Calculated properties

According to r2SCAN+U, K4Mn3F12 (No. 141) has an electron density of states mass of 7.3 m_e, an effective density of conduction states at 300 K of 4.9e+20 per cm³, a distance to the next conduction band of its spin of 0.02 eV, a hole mass of 2.9 m_e, a hole density of states mass of 4.3 m_e and an effective density of valence states at 300 K of 2.2e+20 per cm³.

At the r2SCAN meta-GGA level, Rh2HfGa (No. 139) shows a mean Bader basin volume (Rh) of 18.1 Å³, a mean Bader basin volume (Hf) of 12.1 Å³ and a mean Bader basin volume (Ga) of 12.9 Å³.

According to r2SCAN+rVV10, BiAs (No. 225) has an absorption of a small sphere in water (400 to 700 nm) of 2.1 μm²/μm³ and an absorption of a small sphere in water (700 to 1350 nm) of 0.54 μm²/μm³.

At the r2SCAN meta-GGA level, Zr3ON (No. 148) shows a colour CIELAB (L*) of 73, a colour CIELAB (a*) of 3, a colour CIELAB (b*) of 4 and a colour CIELAB (C*) of 5.

At the r2SCAN+U level, BiCrHfO6 (No. 102) shows a shear modulus of 92.8 GPa, a Young's modulus of 240 GPa, a Poisson ratio of 0.29, a density of 8.17 g/cm³, a hydrostatic bulk modulus of 192 GPa and a universal anisotropy index of 1.7.

At the r2SCAN+rVV10 level, C4H14Li2O12P4 (No. 15) shows an electron effective mass of 0.73 electron masses.

At the r2SCAN+rVV10 level, RbGdMnS3 (No. 63) shows a volume of 26 Å³ per atom.

At the HSE06 hybrid DFT level, NaLiNiH4 (I4mm) shows a sizes of the largest moments within atomic spheres (Ni) of 1.01 μB.